We ran r²SCAN on an ordered alloy with Bi substituting for 1 of 8 As atoms in gallium arsenide (space group F-43m, No. 216) (neutral Ga8As7Bi cell of symmetry F-43m) (remark: good to about 1 Å³) and found that its volume change per Bi atom (from the pure host) is 16.9 Å³.